Relaxed structures from a DFT study of Sn substituting for Ti at the (113) twin boundary in C54 TiSi2

They can include metastable forms and reference structures, such as a clean host or a free molecule. Learned potentials proposed many of the starting structures, and made any amorphous part.

A periodic cell (Si96SnTi47), relaxed in r2SCAN with the first 20 atoms held:
144
Lattice="9.5151 0 0 3.6002 7.5218 0 0 0 28.5201" pbc="T T T"
Si 4.846 6.03 0.62
Si 9.604 6.03 0.62
Si 2.332 2.714 0.798
Si 7.089 2.714 0.798
Si 7.17 7.119 0.988
Si 11.927 7.119 0.988
Ti 4.736 3.611 1.325
Ti 9.494 3.611 1.325
Ti 1.089 0.76 1.959
Ti 5.847 0.76 1.959
Si 5.851 3.106 26.731
Si 10.609 3.106 26.731
Si 4.641 5.986 26.879
Si 9.398 5.986 26.879
Ti 3.598 1.864 27.319
Ti 8.355 1.864 27.319
Si 1.187 0.91 28.019
Si 5.945 0.91 28.019
Ti 2.397 4.916 28.019
Ti 7.155 4.916 28.019
Si 2.347 4.866 2.129
Si 7.103 4.867 2.128
Si 3.524 1.889 2.755
Si 8.281 1.889 2.752
Si 4.788 5.921 3.01
Si 9.546 5.921 3.009
Si 5.929 3.068 3.501
Si 10.684 3.068 3.5
Ti 7.136 7.049 3.661
Ti 11.894 7.05 3.661
Ti 3.532 4.151 4.295
Ti 8.29 4.154 4.294
Si 1.124 0.71 4.488
Si 5.88 0.713 4.486
Si 5.931 5.309 5.109
Si 10.686 5.31 5.11
Si 8.326 1.807 5.25
Si 3.57 1.801 5.256
Si 3.597 6.416 5.823
Si 8.358 6.417 5.825
Ti 5.93 2.945 6.035
Ti 10.691 2.945 6.032
Ti 2.351 0.036 6.619
Ti 7.108 0.043 6.607
Si 3.526 4.104 6.835
Si 8.291 4.108 6.825
Si 4.704 1.179 7.402
Si 9.466 1.182 7.384
Si 5.971 5.202 7.594
Si 10.735 5.205 7.595
Si 2.403 2.292 8.15
Si 7.165 2.284 8.149
Ti 8.345 6.349 8.374
Ti 3.565 6.353 8.363
Ti 4.756 3.428 8.958
Ti 9.506 3.45 8.965
Si 10.668 7.508 9.147
Si 5.943 7.488 9.169
Si 7.145 4.588 9.739
Si 2.324 4.59 9.777
Si 4.787 1.042 9.91
Si 9.521 1.089 9.867
Si 4.799 5.683 10.461
Si 9.585 5.701 10.546
Ti 2.379 2.212 10.677
Ti 7.107 2.245 10.69
Ti 11.953 6.806 11.252
Ti 7.142 6.804 11.378
Si 4.656 3.424 11.521
Si 9.585 3.385 11.506
Si 5.985 0.333 12.021
Si 1.134 0.427 11.969
Si 6.903 4.393 12.219
Si 2.434 4.345 12.346
Si 3.761 1.52 12.617
Si 8.455 1.53 12.617
Ti 4.604 5.567 12.988
Ti 5.983 2.556 13.74
Si 11.764 6.604 13.717
Ti 1.252 2.479 13.753
Sn 8.667 5.868 13.752
Si 6.229 7.233 13.906
Si 8.28 1.471 14.873
Si 3.8 1.569 14.926
Si 6.034 4.863 14.99
Si 10.767 4.737 15.057
Si 6.001 0.451 15.427
Si 1.003 0.417 15.474
Ti 3.636 3.912 15.627
Ti 8.393 3.846 15.72
Ti 11.993 6.716 16.205
Ti 7.315 6.778 16.251
Si 1.307 2.63 16.44
Si 6.043 2.712 16.441
Si 4.867 5.629 17.023
Si 9.619 5.621 17.062
Si 3.577 1.589 17.329
Si 8.323 1.579 17.302
Si 2.433 4.476 17.798
Si 7.197 4.494 17.832
Ti 1.244 0.46 18.003
Ti 5.989 0.473 18
Ti 4.825 3.373 18.596
Ti 9.588 3.359 18.584
Si 7.257 6.812 18.799
Si 12.009 6.801 18.778
Si 2.438 2.214 19.427
Si 7.201 2.213 19.42
Si 4.792 5.718 19.55
Si 9.554 5.707 19.568
Si 4.773 1.104 20.147
Si 9.521 1.099 20.135
Ti 2.437 4.572 20.337
Ti 7.19 4.573 20.355
Ti 6.014 7.475 20.921
Ti 10.774 7.474 20.918
Si 4.831 3.413 21.139
Si 9.589 3.411 21.134
Si 3.661 6.326 21.706
Si 8.418 6.329 21.712
Si 2.385 2.308 21.912
Si 7.143 2.307 21.91
Si 5.962 5.214 22.463
Si 10.723 5.21 22.457
Ti 4.792 1.155 22.677
Ti 9.549 1.154 22.672
Ti 3.604 4.072 23.274
Ti 8.363 4.071 23.273
Si 6.038 7.519 23.46
Si 10.796 7.517 23.457
Si 6.005 2.908 24.082
Si 10.761 2.907 24.081
Si 3.578 6.436 24.218
Si 8.336 6.435 24.221
Si 3.555 1.803 24.791
Si 8.313 1.801 24.789
Ti 6.006 5.253 24.989
Ti 10.764 5.252 24.988
Ti 1.202 0.7 25.592
Ti 5.961 0.7 25.592
Si 3.616 4.06 25.838
Si 8.375 4.059 25.837
Si 7.155 7.059 26.382
Si 11.914 7.059 26.381

A periodic cell (Si96SnTi47), relaxed in r2SCAN with the first 20 atoms held:
144
Lattice="9.5151 0 0 3.6002 7.5218 0 0 0 28.5201" pbc="T T T"
Si 4.846 6.03 0.62
Si 9.604 6.03 0.62
Si 2.332 2.714 0.798
Si 7.089 2.714 0.798
Si 7.17 7.119 0.988
Si 11.927 7.119 0.988
Ti 4.736 3.611 1.325
Ti 9.494 3.611 1.325
Ti 1.089 0.76 1.959
Ti 5.847 0.76 1.959
Si 5.851 3.106 26.731
Si 10.609 3.106 26.731
Si 4.641 5.986 26.879
Si 9.398 5.986 26.879
Ti 3.598 1.864 27.319
Ti 8.355 1.864 27.319
Si 1.187 0.91 28.019
Si 5.945 0.91 28.019
Ti 2.397 4.916 28.019
Ti 7.155 4.916 28.019
Si 7.087 4.87 2.132
Si 11.844 4.869 2.132
Si 3.513 1.902 2.763
Si 8.27 1.901 2.762
Si 4.759 5.926 3.011
Si 9.519 5.926 3.012
Si 5.902 3.078 3.512
Si 10.66 3.078 3.514
Ti 7.102 7.062 3.665
Ti 11.86 7.06 3.668
Ti 3.495 4.172 4.31
Ti 8.254 4.171 4.31
Si 1.077 0.727 4.494
Si 5.835 0.728 4.494
Si 5.882 5.332 5.118
Si 10.638 5.333 5.127
Si 3.513 1.825 5.27
Si 8.272 1.822 5.272
Si 3.538 6.443 5.848
Si 8.297 6.444 5.843
Ti 5.867 2.97 6.047
Ti 10.623 2.967 6.051
Ti 2.282 0.072 6.633
Ti 7.039 0.07 6.637
Si 3.452 4.133 6.851
Si 8.215 4.134 6.853
Si 4.629 1.228 7.421
Si 9.385 1.22 7.426
Si 5.875 5.234 7.6
Si 10.643 5.232 7.618
Si 2.314 2.334 8.184
Si 7.071 2.334 8.181
Ti 3.471 6.388 8.396
Ti 8.231 6.4 8.383
Ti 4.652 3.492 9.003
Ti 9.414 3.481 9.01
Si 2.215 0.026 9.173
Si 6.972 0.025 9.18
Si 6.987 4.642 9.74
Si 2.232 4.644 9.802
Si 4.675 1.126 9.927
Si 9.418 1.108 9.938
Si 9.434 5.751 10.532
Si 4.691 5.747 10.552
Ti 2.226 2.285 10.72
Ti 6.993 2.293 10.722
Ti 7.042 6.889 11.288
Ti 11.791 6.856 11.315
Si 4.617 3.494 11.58
Si 9.366 3.488 11.594
Si 1.044 0.456 12.091
Si 5.82 0.494 12.097
Si 7.06 4.466 12.221
Si 2.258 4.48 12.363
Si 8.352 1.549 12.633
Si 3.579 1.621 12.657
Ti 9.213 5.687 13.125
Ti 4.604 5.644 13.163
Ti 5.893 2.624 13.734
Ti 10.624 2.566 13.733
Si 6.798 6.922 13.712
Si 11.582 6.715 13.756
Si 6.683 4.797 14.653
Si 8.43 1.389 14.904
Si 3.447 1.49 14.941
Si 10.745 4.818 14.949
Si 1.197 0.219 15.205
Si 5.949 0.353 15.199
Sn 3.967 4.033 15.555
Ti 8.597 3.735 15.751
Ti 12.197 6.616 16.197
Ti 7.426 6.701 16.174
Si 1.313 2.496 16.372
Si 6.357 2.528 16.422
Si 9.774 5.564 17.034
Si 5.218 5.663 17.185
Si 8.452 1.473 17.313
Si 3.695 1.434 17.414
Si 7.33 4.418 17.782
Ti 6.104 0.403 17.936
Si 2.466 4.431 17.864
Ti 1.355 0.444 17.979
Ti 4.965 3.333 18.541
Ti 9.721 3.298 18.559
Si 7.363 6.749 18.78
Si 12.122 6.741 18.782
Si 2.534 2.183 19.442
Si 7.3 2.159 19.409
Si 4.868 5.687 19.587
Si 9.658 5.665 19.55
Si 4.887 1.07 20.112
Si 9.617 1.05 20.132
Ti 7.276 4.537 20.329
Ti 2.537 4.541 20.366
Ti 6.12 7.446 20.924
Ti 10.864 7.443 20.91
Si 4.917 3.387 21.114
Si 9.68 3.378 21.125
Si 3.738 6.311 21.73
Si 8.507 6.296 21.704
Si 2.453 2.277 21.92
Si 7.211 2.278 21.902
Si 6.043 5.191 22.454
Si 10.784 5.191 22.462
Ti 4.847 1.132 22.661
Ti 9.605 1.139 22.676
Ti 8.427 4.048 23.26
Ti 3.669 4.054 23.262
Si 6.085 7.501 23.46
Si 10.843 7.499 23.457
Si 6.057 2.892 24.075
Si 10.814 2.897 24.082
Si 3.615 6.418 24.227
Si 8.374 6.415 24.217
Si 3.6 1.788 24.784
Si 8.355 1.787 24.787
Ti 6.03 5.24 24.99
Ti 10.788 5.242 24.995
Ti 1.238 0.692 25.59
Ti 5.994 0.69 25.588
Si 3.634 4.052 25.833
Si 8.391 4.053 25.833
Si 7.173 7.056 26.377
Si 11.928 7.057 26.384

A periodic cell (Si96SnTi47), relaxed in r2SCAN with the first 20 atoms held:
144
Lattice="9.5151 0 0 3.6002 7.5218 0 0 0 28.5201" pbc="T T T"
Si 4.846 6.03 0.62
Si 9.604 6.03 0.62
Si 2.332 2.714 0.798
Si 7.089 2.714 0.798
Si 7.17 7.119 0.988
Si 11.927 7.119 0.988
Ti 4.736 3.611 1.325
Ti 9.494 3.611 1.325
Ti 1.089 0.76 1.959
Ti 5.847 0.76 1.959
Si 5.851 3.106 26.731
Si 10.609 3.106 26.731
Si 4.641 5.986 26.879
Si 9.398 5.986 26.879
Ti 3.598 1.864 27.319
Ti 8.355 1.864 27.319
Si 1.187 0.91 28.019
Si 5.945 0.91 28.019
Ti 2.397 4.916 28.019
Ti 7.155 4.916 28.019
Si 2.357 4.864 2.128
Si 7.114 4.864 2.127
Si 3.53 1.881 2.753
Si 8.288 1.882 2.75
Si 4.805 5.917 3.008
Si 9.563 5.918 3.007
Si 5.945 3.059 3.493
Si 10.703 3.058 3.495
Ti 7.156 7.04 3.661
Ti 11.915 7.041 3.66
Ti 3.555 4.139 4.285
Ti 8.312 4.141 4.282
Si 1.153 0.701 4.485
Si 5.908 0.701 4.484
Si 5.958 5.29 5.103
Si 10.714 5.293 5.099
Si 8.36 1.795 5.245
Si 3.604 1.79 5.251
Si 3.632 6.395 5.812
Si 8.392 6.4 5.816
Ti 5.972 2.926 6.03
Ti 10.729 2.929 6.034
Ti 2.39 0.017 6.608
Ti 7.147 0.024 6.601
Si 3.583 4.082 6.826
Si 8.33 4.088 6.819
Si 4.747 1.162 7.394
Si 9.512 1.153 7.374
Si 6.036 5.17 7.586
Si 10.787 5.189 7.579
Si 7.217 2.272 8.138
Si 2.457 2.267 8.151
Ti 3.639 6.326 8.34
Ti 8.383 6.333 8.358
Ti 9.575 3.411 8.934
Ti 4.814 3.396 8.964
Si 10.747 7.476 9.144
Si 5.988 7.478 9.151
Si 2.409 4.567 9.726
Si 7.181 4.559 9.761
Si 4.864 1.022 9.911
Si 9.559 1.048 9.861
Si 4.885 5.613 10.432
Si 9.64 5.668 10.453
Ti 2.446 2.199 10.686
Ti 7.194 2.204 10.68
Ti 7.234 6.735 11.308
Ti 11.972 6.775 11.319
Si 9.447 3.397 11.435
Si 4.783 3.371 11.536
Si 1.251 0.269 11.836
Si 6.066 0.374 12.119
Si 2.64 4.41 12.258
Si 7.401 4.324 12.537
Si 3.902 1.374 12.571
Si 8.372 1.408 12.674
Ti 4.891 5.571 12.946
Ti 9.667 5.531 12.994
Sn 1.334 2.392 13.666
Ti 5.977 2.592 13.744
Si 12.164 6.313 13.847
Si 7.331 6.485 13.771
Si 3.966 1.446 14.92
Si 5.979 0.039 15.026
Si 7.948 1.425 14.975
Si 5.975 4.854 15.071
Si 10.669 4.872 15.202
Si 4.723 7.184 15.209
Ti 8.324 3.934 15.568
Ti 3.584 3.977 15.568
Ti 7.221 6.787 16.27
Ti 11.894 6.816 16.337
Si 5.994 2.713 16.414
Si 10.732 2.772 16.494
Si 4.782 5.597 17.118
Si 9.503 5.657 17.114
Si 3.409 1.67 17.209
Si 8.311 1.647 17.307
Si 2.359 4.506 17.824
Si 7.127 4.486 17.792
Ti 1.151 0.499 17.886
Ti 5.91 0.515 17.947
Ti 4.761 3.374 18.573
Ti 9.522 3.408 18.635
Si 7.175 6.847 18.781
Si 11.923 6.841 18.82
Si 2.372 2.231 19.399
Si 7.135 2.233 19.41
Si 4.729 5.731 19.583
Si 9.504 5.753 19.587
Si 4.707 1.125 20.118
Si 9.481 1.127 20.121
Ti 7.142 4.597 20.333
Ti 2.382 4.597 20.354
Ti 5.965 7.498 20.915
Ti 10.72 7.507 20.934
Si 4.787 3.426 21.126
Si 9.544 3.434 21.153
Si 8.36 6.349 21.715
Si 3.603 6.35 21.717
Si 2.342 2.329 21.903
Si 7.101 2.337 21.903
Si 5.922 5.227 22.454
Si 10.676 5.235 22.467
Ti 4.752 1.175 22.662
Ti 9.511 1.172 22.667
Ti 3.569 4.085 23.273
Ti 8.324 4.089 23.28
Si 2.406 0.013 23.452
Si 7.165 0.014 23.461
Si 5.975 2.915 24.081
Si 10.733 2.914 24.083
Si 3.558 6.447 24.221
Si 8.315 6.451 24.221
Si 3.532 1.809 24.79
Si 8.289 1.812 24.792
Ti 5.991 5.261 24.982
Ti 10.749 5.26 24.988
Ti 1.183 0.706 25.592
Ti 5.94 0.707 25.594
Si 3.607 4.065 25.836
Si 8.363 4.066 25.84
Si 7.144 7.061 26.382
Si 11.902 7.062 26.383

A periodic cell (Si96SnTi47), relaxed in r2SCAN with the first 20 atoms held:
144
Lattice="9.5151 0 0 3.6002 7.5218 0 0 0 28.5201" pbc="T T T"
Si 4.846 6.03 0.62
Si 9.604 6.03 0.62
Si 2.332 2.714 0.798
Si 7.089 2.714 0.798
Si 7.17 7.119 0.988
Si 11.927 7.119 0.988
Ti 4.736 3.611 1.325
Ti 9.494 3.611 1.325
Ti 1.089 0.76 1.959
Ti 5.847 0.76 1.959
Si 5.851 3.106 26.731
Si 10.609 3.106 26.731
Si 4.641 5.986 26.879
Si 9.398 5.986 26.879
Ti 3.598 1.864 27.319
Ti 8.355 1.864 27.319
Si 1.187 0.91 28.019
Si 5.945 0.91 28.019
Ti 2.397 4.916 28.019
Ti 7.155 4.916 28.019
Si 2.347 4.869 2.127
Si 7.103 4.869 2.127
Si 3.525 1.895 2.756
Si 8.282 1.895 2.755
Si 4.789 5.926 3.01
Si 9.547 5.927 3.009
Si 5.927 3.075 3.5
Si 10.684 3.075 3.5
Ti 7.137 7.056 3.66
Ti 11.894 7.057 3.659
Ti 3.531 4.163 4.293
Ti 8.289 4.164 4.291
Si 1.124 0.723 4.486
Si 5.882 0.723 4.485
Si 5.93 5.322 5.112
Si 10.686 5.324 5.111
Si 3.569 1.818 5.256
Si 8.326 1.819 5.254
Si 3.596 6.433 5.823
Si 8.353 6.433 5.825
Ti 5.93 2.959 6.032
Ti 10.689 2.962 6.031
Ti 2.348 0.057 6.612
Ti 7.107 0.059 6.612
Si 3.534 4.122 6.831
Si 8.288 4.124 6.827
Si 4.704 1.206 7.403
Si 9.462 1.208 7.398
Si 5.975 5.223 7.601
Si 10.736 5.225 7.599
Si 2.399 2.322 8.149
Si 7.157 2.321 8.147
Ti 3.571 6.381 8.362
Ti 8.328 6.379 8.363
Ti 4.758 3.458 8.97
Ti 9.511 3.467 8.958
Si 2.321 0.013 9.151
Si 7.088 0.015 9.156
Si 2.357 4.633 9.773
Si 7.116 4.63 9.778
Si 4.775 1.091 9.914
Si 9.534 1.098 9.904
Si 4.806 5.727 10.479
Si 9.558 5.744 10.483
Ti 2.348 2.283 10.672
Ti 7.102 2.284 10.67
Ti 7.152 6.834 11.286
Ti 11.908 6.831 11.303
Si 4.72 3.466 11.537
Si 9.511 3.489 11.512
Si 1.196 0.476 12.068
Si 5.961 0.476 12.091
Si 2.481 4.429 12.405
Si 7.274 4.419 12.429
Si 8.498 1.575 12.531
Si 3.701 1.523 12.561
Ti 4.745 5.674 13.002
Ti 9.54 5.672 13.031
Ti 5.939 2.625 13.716
Ti 10.693 2.586 13.704
Si 7.175 6.594 13.714
Si 11.937 6.569 13.812
Si 8.244 1.485 14.757
Si 3.541 1.564 14.845
Si 5.803 0.355 14.98
Si 6.002 4.825 14.987
Si 10.712 4.751 15.002
Si 1.338 0.363 15.061
Ti 8.37 3.861 15.552
Ti 3.582 3.988 15.621
Ti 7.254 6.76 16.204
Si 5.969 2.62 16.33
Si 10.725 2.595 16.357
Sn 12.06 6.701 16.543
Si 5.059 5.505 17.108
Si 9.451 5.527 17.09
Si 8.231 1.777 17.233
Si 3.543 1.58 17.268
Si 7.204 4.384 17.79
Ti 1.221 0.411 17.941
Ti 5.989 0.432 17.882
Si 2.455 4.179 17.882
Ti 4.86 3.306 18.575
Ti 9.596 3.329 18.6
Si 7.251 6.774 18.765
Si 12.109 6.711 19.094
Si 2.455 2.12 19.432
Si 7.209 2.152 19.43
Si 4.803 5.653 19.57
Si 9.577 5.689 19.58
Si 4.783 1.059 20.105
Si 9.534 1.113 20.145
Ti 7.201 4.546 20.339
Ti 2.441 4.506 20.365
Ti 6.024 7.434 20.911
Ti 10.758 7.468 20.969
Si 4.85 3.37 21.133
Si 9.598 3.393 21.157
Si 3.662 6.303 21.737
Si 8.417 6.299 21.717
Si 2.386 2.273 21.92
Si 7.147 2.301 21.923
Si 5.969 5.184 22.458
Si 10.717 5.204 22.471
Ti 4.8 1.131 22.661
Ti 9.551 1.139 22.684
Ti 3.609 4.054 23.27
Ti 8.363 4.061 23.279
Si 6.045 7.495 23.458
Si 10.804 7.503 23.487
Si 6.004 2.891 24.09
Si 10.764 2.895 24.091
Si 3.58 6.418 24.236
Si 8.339 6.426 24.225
Si 3.558 1.79 24.784
Si 8.314 1.796 24.797
Ti 6.009 5.241 24.989
Ti 10.768 5.24 24.997
Ti 1.206 0.693 25.593
Ti 5.959 0.695 25.599
Si 3.622 4.054 25.836
Si 8.377 4.057 25.841
Si 7.156 7.055 26.382
Si 11.911 7.056 26.392

A periodic cell (Si96SnTi47), relaxed in r2SCAN with the first 20 atoms held:
144
Lattice="9.5151 0 0 3.6002 7.5218 0 0 0 28.5201" pbc="T T T"
Si 4.846 6.03 0.62
Si 9.604 6.03 0.62
Si 2.332 2.714 0.798
Si 7.089 2.714 0.798
Si 7.17 7.119 0.988
Si 11.927 7.119 0.988
Ti 4.736 3.611 1.325
Ti 9.494 3.611 1.325
Ti 1.089 0.76 1.959
Ti 5.847 0.76 1.959
Si 5.851 3.106 26.731
Si 10.609 3.106 26.731
Si 4.641 5.986 26.879
Si 9.398 5.986 26.879
Ti 3.598 1.864 27.319
Ti 8.355 1.864 27.319
Si 1.187 0.91 28.019
Si 5.945 0.91 28.019
Ti 2.397 4.916 28.019
Ti 7.155 4.916 28.019
Si 2.356 4.871 2.127
Si 7.113 4.872 2.126
Si 3.528 1.896 2.755
Si 8.287 1.899 2.75
Si 4.799 5.93 3.01
Si 9.555 5.935 3.005
Si 5.936 3.082 3.499
Si 10.691 3.079 3.495
Ti 7.153 7.06 3.667
Ti 11.91 7.064 3.662
Ti 3.542 4.167 4.297
Ti 8.301 4.178 4.29
Si 1.152 0.731 4.489
Si 5.894 0.736 4.479
Si 5.946 5.326 5.109
Si 10.704 5.327 5.087
Si 8.352 1.838 5.236
Si 3.603 1.813 5.254
Si 3.622 6.441 5.823
Si 8.386 6.446 5.835
Ti 5.955 2.969 6.04
Ti 10.726 2.973 6.023
Ti 2.368 0.066 6.635
Ti 7.138 0.085 6.583
Si 3.57 4.13 6.836
Si 8.311 4.131 6.818
Si 4.733 1.205 7.431
Si 9.473 1.231 7.378
Si 6.01 5.22 7.596
Si 10.746 5.26 7.552
Si 2.449 2.293 8.136
Si 7.204 2.351 8.173
Ti 3.628 6.4 8.353
Ti 8.381 6.354 8.407
Si 6.967 0.096 9.046
Ti 4.792 3.447 8.989
Ti 9.543 3.503 8.954
Si 2.356 0.021 9.189
Si 2.413 4.497 9.533
Si 9.689 1.191 9.835
Si 7.153 4.539 9.775
Si 4.859 1.069 9.989
Si 4.985 5.639 10.428
Si 9.442 5.643 10.584
Ti 2.386 2.29 10.714
Ti 7.145 2.183 10.795
Sn 11.999 6.868 11.171
Ti 7.191 6.831 11.332
Si 9.734 3.422 11.473
Si 4.625 3.47 11.553
Si 1.382 0.535 12.19
Si 6.863 4.528 12.27
Si 5.908 0.417 12.376
Si 3.686 1.517 12.684
Si 2.588 4.171 12.852
Ti 4.573 5.73 13.037
Si 8.266 2.829 13.13
Ti 9.279 5.47 13.182
Ti 5.838 2.639 13.807
Si 11.593 6.422 13.776
Si 6.951 6.658 13.797
Ti 10.683 2.485 13.895
Si 8.381 1.302 14.857
Si 3.458 1.418 14.96
Si 5.934 4.836 15.077
Si 10.696 4.711 15.179
Si 5.924 0.348 15.258
Si 1.169 0.288 15.376
Ti 3.568 3.847 15.631
Ti 8.331 3.784 15.665
Ti 7.283 6.695 16.259
Ti 12.007 6.67 16.259
Si 5.984 2.606 16.435
Si 1.244 2.563 16.503
Si 4.809 5.563 17.075
Si 9.542 5.562 17.097
Si 3.555 1.525 17.344
Si 8.271 1.556 17.257
Si 2.392 4.407 17.819
Si 7.145 4.407 17.819
Ti 1.201 0.406 18.004
Ti 5.958 0.412 17.966
Ti 4.794 3.314 18.606
Ti 9.539 3.308 18.619
Si 7.212 6.75 18.8
Si 11.968 6.76 18.795
Si 2.403 2.163 19.435
Si 7.172 2.154 19.413
Si 4.766 5.662 19.577
Si 9.529 5.661 19.579
Si 4.746 1.052 20.137
Si 9.486 1.058 20.144
Ti 7.166 4.522 20.349
Ti 2.411 4.527 20.354
Ti 5.986 7.435 20.925
Ti 10.745 7.435 20.927
Si 4.809 3.369 21.145
Si 9.567 3.371 21.151
Si 3.633 6.293 21.717
Si 8.389 6.29 21.715
Si 2.368 2.272 21.918
Si 7.123 2.274 21.909
Si 5.938 5.182 22.461
Si 10.696 5.184 22.465
Ti 4.777 1.122 22.677
Ti 9.532 1.123 22.681
Ti 3.585 4.048 23.277
Ti 8.341 4.048 23.278
Si 6.028 7.491 23.464
Si 10.784 7.493 23.465
Si 5.99 2.887 24.08
Si 10.745 2.889 24.084
Si 3.569 6.415 24.225
Si 8.326 6.415 24.224
Si 3.542 1.787 24.791
Si 8.297 1.789 24.792
Ti 6 5.235 24.991
Ti 10.759 5.236 24.992
Ti 1.192 0.691 25.594
Ti 5.949 0.691 25.593
Si 3.617 4.052 25.839
Si 8.373 4.052 25.84
Si 7.149 7.052 26.384
Si 11.907 7.052 26.385

A periodic cell (Si96SnTi47), relaxed in r2SCAN with the first 20 atoms held:
144
Lattice="9.5151 0 0 3.6002 7.5218 0 0 0 28.5201" pbc="T T T"
Si 4.846 6.03 0.62
Si 9.604 6.03 0.62
Si 2.332 2.714 0.798
Si 7.089 2.714 0.798
Si 7.17 7.119 0.988
Si 11.927 7.119 0.988
Ti 4.736 3.611 1.325
Ti 9.494 3.611 1.325
Ti 1.089 0.76 1.959
Ti 5.847 0.76 1.959
Si 5.851 3.106 26.731
Si 10.609 3.106 26.731
Si 4.641 5.986 26.879
Si 9.398 5.986 26.879
Ti 3.598 1.864 27.319
Ti 8.355 1.864 27.319
Si 1.187 0.91 28.019
Si 5.945 0.91 28.019
Ti 2.397 4.916 28.019
Ti 7.155 4.916 28.019
Si 2.356 4.868 2.124
Si 7.113 4.863 2.133
Si 3.529 1.88 2.748
Si 8.285 1.888 2.749
Si 4.805 5.92 3.007
Si 9.556 5.918 3.003
Si 5.948 3.057 3.5
Si 10.705 3.064 3.483
Ti 7.156 7.04 3.671
Ti 11.911 7.048 3.657
Ti 3.554 4.146 4.279
Ti 8.309 4.145 4.297
Si 1.146 0.713 4.484
Si 5.899 0.699 4.488
Si 5.948 5.287 5.106
Si 10.708 5.303 5.085
Si 3.603 1.792 5.249
Si 8.349 1.795 5.242
Si 3.629 6.403 5.802
Si 8.395 6.391 5.83
Ti 5.957 2.918 6.047
Ti 10.722 2.944 6.012
Ti 2.377 0.012 6.62
Ti 7.144 0.026 6.6
Si 3.566 4.113 6.816
Si 8.33 4.073 6.843
Si 4.737 1.14 7.413
Si 9.514 1.172 7.361
Si 6.027 5.141 7.594
Si 10.779 5.169 7.557
Si 2.527 2.23 7.991
Si 7.198 2.264 8.155
Ti 3.635 6.344 8.345
Ti 8.398 6.301 8.39
Ti 4.785 3.371 8.976
Ti 9.552 3.408 9.017
Si 6.002 7.292 9.099
Si 10.724 7.434 9.152
Si 2.334 4.715 9.692
Si 9.338 0.974 9.82
Si 7.146 4.567 9.783
Si 4.993 0.937 9.901
Si 9.637 5.649 10.54
Si 4.785 5.676 10.525
Sn 2.261 2.209 10.679
Ti 7.159 2.205 10.704
Ti 7.173 6.786 11.342
Ti 11.973 6.719 11.374
Si 4.93 3.427 11.544
Si 9.313 3.477 11.657
Si 6.015 0.426 12.144
Si 1.183 0.353 12.537
Si 7.248 4.379 12.519
Si 8.503 1.453 12.632
Si 3.823 1.43 12.674
Si 2.553 4.443 12.837
Ti 4.831 5.516 13.025
Ti 9.572 5.626 13.053
Ti 5.904 2.567 13.78
Ti 10.656 2.611 13.82
Si 7.232 6.502 13.817
Si 12.095 6.608 13.879
Si 3.454 1.505 14.919
Si 8.215 1.516 14.91
Si 5.975 4.801 15.125
Si 10.74 4.857 15.131
Si 1.157 0.419 15.293
Si 5.931 0.378 15.328
Ti 3.576 3.946 15.585
Ti 8.344 3.941 15.604
Ti 7.196 6.789 16.267
Ti 11.943 6.817 16.312
Si 5.959 2.657 16.422
Si 10.726 2.69 16.438
Si 4.774 5.644 17.06
Si 9.525 5.651 17.081
Si 3.525 1.617 17.311
Si 8.275 1.64 17.314
Si 2.381 4.476 17.799
Si 7.137 4.471 17.798
Ti 1.168 0.49 17.962
Ti 5.932 0.491 17.982
Ti 4.786 3.378 18.598
Ti 9.541 3.385 18.603
Si 7.191 6.825 18.789
Si 11.944 6.827 18.813
Si 2.387 2.221 19.414
Si 7.146 2.225 19.42
Si 4.749 5.722 19.562
Si 9.505 5.726 19.571
Si 4.72 1.111 20.139
Si 9.48 1.113 20.136
Ti 2.39 4.58 20.34
Ti 7.146 4.583 20.34
Ti 5.97 7.483 20.919
Ti 10.726 7.488 20.928
Si 4.791 3.42 21.137
Si 9.548 3.421 21.14
Si 3.618 6.335 21.71
Si 8.373 6.335 21.712
Si 2.351 2.317 21.908
Si 7.11 2.32 21.911
Si 5.927 5.219 22.46
Si 10.686 5.22 22.459
Ti 4.761 1.162 22.672
Ti 9.519 1.162 22.672
Ti 3.574 4.078 23.275
Ti 8.332 4.079 23.276
Si 2.413 0.001 23.457
Si 7.171 0.001 23.461
Si 5.979 2.91 24.083
Si 10.737 2.909 24.082
Si 3.559 6.443 24.219
Si 8.317 6.442 24.221
Si 3.534 1.805 24.792
Si 8.292 1.805 24.793
Ti 5.994 5.256 24.986
Ti 10.752 5.255 24.985
Ti 1.186 0.703 25.593
Ti 5.943 0.703 25.594
Si 3.609 4.062 25.838
Si 8.367 4.062 25.838
Si 7.146 7.059 26.382
Si 11.904 7.058 26.383
